Computed values

Task: estimate the r²SCAN on r²SCAN+rVV10 geometries result for a surface O atom (bonded to H and 2 Al, and to Zn of the adsorbate; donating 2 H bonds to O; level with the adsorbate-free surface's top heavy atom) beside intact adsorbed ZnEt2 on hydroxylated alpha-phase Al2O3 (0001) with 15.3 × 10¹⁴ bridging OH groups per cm² (adsorbed at a surface density of 0.73 × 10¹⁴ per cm²).
Answer: ground-state QTAIM charge of O -1.49 e and Bader charge on core-ionised O, counting the hole's positive charge -0.93 e

Task: estimate the r²SCAN result for Pt on the In site (Pt_In) in bixbyite indium oxide [Ia-3] (charge +1, on the In site with 6 O at 2.18 Å, atom: O with 1 Pt at 2.04 Å and 3 In at 2.20 to 2.26 Å, 2.0 Å from the defect).
Answer: O Bader charge q (ground state) -1.13 e and Bader charge difference Δq of O (defective minus pristine crystal) 0.16 e

Q: What does r²SCAN on r²SCAN+rVV10 geometries give for a surface O atom (bonded to Ga, Zn and In; 2.1 Å below the surface's top heavy atom) of bare amorphous InGaZnO4 (remark: one small patch, and a learned potential made the glass)?
A: The ground-state QTAIM charge of O is -1.25 e and the Bader charge on core-ionised O, counting the hole's positive charge is -0.77 e.

Q: What does r²SCAN on r²SCAN+rVV10 geometries give for a surface O atom (bonded to Si, and to Hf of the adsorbate; 0.2 Å above the adsorbate-free surface's top heavy atom) beside the adsorbed product of the step O-Hf(MeCp)2(OMe)* + H → O-Hf(MeCp)2* + MeOH (earlier: Hf(MeCp)2Me(OMe) binds at O-H and loses Me as CH4) on α-cristobalite SiO2(101) with 4.9 single silanols per nm² (coverage 0.61 per nm²) (remark: the product may have lower forms)?
A: The ground-state QTAIM charge of O is -1.50 e and the Bader charge on core-ionised O, counting the hole's positive charge is -0.85 e.

Task: estimate the r²SCAN result for Au on the Hf site (Au_Hf) in monoclinic hafnium oxide (charge state +1).
Answer: QTAIM charge of a single O atom 3.4 Å away from the defect centre -1.29 e, Hf Bader charge (mean of 2 atoms, 3.6 Å from defect centre) 2.66 e, QTAIM charge of a single O atom 3.6 Å away from the defect centre -1.29 e and QTAIM charge of a single O atom 4.3 Å away from the defect centre -1.33 e

Task: estimate the r²SCAN on r²SCAN+rVV10 geometries result for a surface O atom (bonded to H and 2 Zr; donating an H bond to O; 0.3 Å below the adsorbate-free surface's top heavy atom) beside intact adsorbed HCOOH on hydroxylated monoclinic ZrO2(-111), with 4.5 bridging OH per nm² (coverage 0.75 per nm²) (remark: at best metastable, as a reacted form is lower; a bond of the surface opens).
Answer: ground-state QTAIM charge of O -1.34 e and Bader charge on core-ionised O, counting the hole's positive charge -0.83 e

Task: estimate the r²SCAN result for an O atom (bonded to 2 Hf at 1.93 to 2.15 Å and 1 Ta at 2.11 Å; 2.0 Å into the monoclinic HfO2(001) from the electrode's outer plane) in a stack of monoclinic HfO2(001) between TaN(001) electrodes (remark: one small model of the interface; the stack has a lower, rebuilt form).
Answer: ground-state QTAIM charge of O -1.33 e and number of screening electrons drawn onto the core-hole atom in states within roughly 1 eV of the Fermi energy 0.00

Q: What does r²SCAN give for a native O interstitial (O_i) in periclase (magnesium oxide) (charge -2, atom: O with 4 Mg at 1.83 Å and 4 O at 2.31 Å, part of the defect)?
A: The O Bader charge q (ground state) is -1.54 e and the Bader charge difference Δq of O (defective minus pristine crystal) is 0.13 e.

Q: What does r²SCAN give for Al on Ge's site next to interstitial H in rutile GeO2 [P42/mnm] (charge 0, atom: O with 2 Ge at 1.86 to 1.87 Å and 1 Al at 1.88 Å, 1.9 Å from the defect)?
A: The O Bader charge q (ground state) is -1.39 e and the Bader charge difference Δq of O (defective minus pristine crystal) is -0.10 e.

Q: What does r²SCAN on r²SCAN+rVV10 geometries give for an O atom (in CO; bonded to C) of reacted CO (inserted into a surface Si-Si bond) on Si(100)-(2×1), with one F on each dimer atom (coverage 0.85 per nm²) (remark: other products may be lower)?
A: The ground-state QTAIM charge of O is -1.04 e.

Task: estimate the r²SCAN result for vanadium on the Ga site in beta-gallium oxide (charge +2, on the Ga site with 4 O at 1.84 to 1.87 Å, atom: O with 1 V at 1.73 Å and 2 Ga at 1.93 to 2.12 Å, 1.7 Å from the defect).
Answer: O Bader charge q (ground state) -1.10 e and Bader charge difference Δq of O (defective minus pristine crystal) 0.20 e

Task: estimate the r²SCAN result for an O atom (bonded to 1 B at 1.42 Å, 1 Ti at 2.06 Å and 1 Hf at 2.12 Å; bonded to the added B; 1.9 Å into the amorphous HfO2 from the electrode's outer plane) at interstitial B (2.4 Å into the amorphous HfO2 from the electrode's outer plane) in a stack of amorphous HfO2 between TiN(001) electrodes with 5.2 more O per nm² (remark: one small model of the interface; the stack has a lower, rebuilt form; includes a wider rearrangement of the stack).
Answer: ground-state QTAIM charge of O -1.51 e and number of screening electrons drawn onto the core-hole atom in states within roughly 1 eV of the Fermi energy 0.00

Task: estimate the r²SCAN on r²SCAN+rVV10 geometries result for an O atom (in CO; bonded to C) of the adsorbed product of the step Ru(dmbd)(CO)3 → Ru(dmbd)(CO)2* + CO* (dmbd = 2,3-dimethylbutadiene) on 0.25 ML O(hcp)/Ru(0001)-(2×2) (adsorbed at a surface density of 0.99 × 10¹⁴ per cm²) (remark: the product may have lower forms).
Answer: ground-state QTAIM charge of O -1.14 e, Bader charge on core-ionised O, counting the hole's positive charge -0.72 e and Bader electrons gained by the adsorbate upon core-hole creation (overestimates the charge transfer) 0.97

Q: What does r²SCAN give for N on O's site next to N on O's site in anatase TiO2 [I41/amd] (charge +2, atom: O with 3 Ti at 1.87 to 1.96 Å, 2.8 Å from the defect)?
A: The O Bader charge q (ground state) is -1.17 e and the Bader charge difference Δq of O (defective minus pristine crystal) is -0.01 e.

Q: What does r²SCAN on r²SCAN+rVV10 geometries give for an O atom (bonded to C; one of 4 alike) of intact adsorbed W(CO)6 on CoSi2(111) (bare, Si-Co-Si termination) (adsorbed at a surface density of 0.91 × 10¹⁴ per cm²) (remark: partly dissociated, with a bond stretched by over 18%; at best metastable, as a reacted form is lower)?
A: The ground-state QTAIM charge of O is -1.14 e, the Bader charge on core-ionised O, counting the hole's positive charge is -0.73 e, the Bader electrons gained by the adsorbate upon core-hole creation (overestimates the charge transfer) is 0.82 and the spread of the O 1s initial-state shifts across like atoms (highest minus lowest) is 0.52 eV.

Q: What does r²SCAN (VASP) give for substitutional O solute on the P site at a coherent (111) twin boundary in indium phosphide (InP) [F-43m] (ortho-twin, in the +1 charge state)?
A: The QTAIM charge of O in the site adjacent to the fault plane is -1.1 e, the minimum O–In separation for the site nearest the fault plane is 2.357 Å, the off-site shift Δr(O) at the site closest to the fault is 0.00 Å, the oxygen Bader net charge away from the fault (bulk-like site) is -1.1 e, the distance from O to its nearest In neighbor in the bulk-like region far from the fault is 2.355 Å and the O off-site displacement (far from the fault plane) is 0.00 Å.

Q: What does r²SCAN give for a Si–H defect pair (Si_Hf–H_i) in HZO (HfZrO4) [Pc] (defect with net charge +1 in the polar orthorhombic polymorph, (001) planes occupied alternately by hafnium and zirconium)?
A: The QTAIM charge of a single O atom 1.0 Å away from the defect centre is -1.48 e, the QTAIM charge of a single O atom 1.8 Å away from the defect centre is -1.43 e, the QTAIM charge of a single O atom 2.2 Å away from the defect centre is -1.44 e, the QTAIM charge of a single O atom 2.3 Å away from the defect centre is -1.28 e, the O Bader charge (mean of 2 atoms, 2.4 Å from defect centre) is -1.44 e and the QTAIM charge of a single O atom 2.8 Å away from the defect centre is -1.43 e.

Task: estimate the r²SCAN on r²SCAN+rVV10 geometries result for a surface O atom (bonded to H and 2 Zn; donating an H bond to O; 0.1 Å above the adsorbate-free surface's top heavy atom) beside the adsorbed product of the step O-H* + Hf(NMe2)4 → O-Hf(NMe2)3* + HNMe2 on hydroxylated wurtzite ZnO(0001), with 5.6 bridging OH per nm² (coverage 0.92 per nm²) (remark: the slab has an unscreened polarization field; the product may have lower forms).
Answer: ground-state QTAIM charge of O -1.29 e and Bader charge on core-ionised O, counting the hole's positive charge -0.82 e

Task: estimate the r²SCAN on r²SCAN+rVV10 geometries result for an O atom (bonded to 3 W of the surface) of reacted CO2 (split into CO (on W) and O (on W)) on pristine tungsten (110) substrate (adsorbed at a surface density of 0.88 × 10¹⁴ per cm²) (remark: other products may be lower).
Answer: ground-state QTAIM charge of O -1.14 e, Bader charge on core-ionised O, counting the hole's positive charge -0.78 e and Bader electrons gained by the adsorbate upon core-hole creation (overestimates the charge transfer) 0.66

Task: estimate the r²SCAN (VASP) result for interstitial O at the intrinsic stacking fault on (111) in Ag [Fm-3m].
Answer: Q_Bader(O), lowest-energy fault site -1.0 e, closest oxygen–silver contact at the energetically preferred site inside the fault 2.251 Å, oxygen Bader net charge away from the fault (bulk-like site) -1.0 e, distance from O to its nearest Ag neighbor in the bulk-like region far from the fault 2.248 Å and relaxation volume at a bulk-like site far from the fault plane 13.5 Å^3

Q: What does r²SCAN on r²SCAN+rVV10 geometries give for an O atom (bonded to C, and to Al and Ru of the surface) of intact adsorbed acetic acid on pristine RuAl (110) facet (adsorbed at a surface density of 1.00 × 10¹⁴ per cm²)?
A: The ground-state QTAIM charge of O is -1.29 e, the Bader charge on core-ionised O, counting the hole's positive charge is -0.82 e and the Bader electrons gained by the adsorbate upon core-hole creation (overestimates the charge transfer) is 0.61.

Task: estimate the r²SCAN result for an O vacancy (V_O) in tetragonal rutile tin dioxide (charge 0, atom: O with 3 Sn at 2.07 to 2.08 Å, 2.9 Å from the defect) (remark: the vacancy's electrons may be shared out unevenly).
Answer: O Bader charge q (ground state) -1.28 e and Bader charge difference Δq of O (defective minus pristine crystal) 0.01 e